DFT results

r2SCAN+rVV10 gives tetragonal Al1 Fe2 Ti1 (space group P4/mmm) a D(E) averaged from about 0.4 eV below to about 0.4 eV above EF of 0.640 states/eV per atom, a spin polarization P close to the Fermi level of -70.61 % and a largest atomic spin magnetic moment of 0.761 μB.

DFT-PBEsol gives Ag3SF2 (space group C2/m) a D(E) averaged from about 0.4 eV below to about 0.4 eV above EF of 0.264 states/eV per atom.

DFT-r2SCAN predicts that a Br-for-Se substitution (next to 3 Sn) in monoclinic S4 Se4 Sn3 Ta1 (space group P2/m) (1-in-8 replacement) has a D(E) averaged from about 0.4 eV below to about 0.4 eV above EF of 0.269 states/eV per atom.

v2-sregTM predicts that a neutral Ni-on-Cu antisite defect in cubic Cu4 Ni1 Zr1 (space group F-43m) (24-atom simulation cell) has a D(E) averaged from about 0.4 eV below to about 0.4 eV above EF of 0.519 states/eV per atom.